{"compound": "Li₇Co", "space_group": "#225", "method": "GGA-PBEsol", "remark": "not the ground state", "calculated energy gap [eV]": 0.00}
{"compound": "Hg2Be3S4Se", "space_group": "I-4m2", "method": "PET-MAD-S 1.6 (machine-learned potential)", "bulk modulus B [GPa]": 76}